Formula; Symmetry; System; Functional; Result
ordered CdS₀.₄Se₀.₆; #8; point defect Mg_Cd (site 4 of 5), 1 in every 15 substituted; HSE06 hybrid DFT; "calculated widest band gap in the vicinity of the Fermi level 1.645 eV; calculated HOMO-LUMO energy gap ΔEHL 1.645 eV"
(101̄0)-oriented Cu₃Ni₃Ti₂ surface; #155; thickness t = 5.9 Å; EAM (force field); E_surf 1.57 J/m^2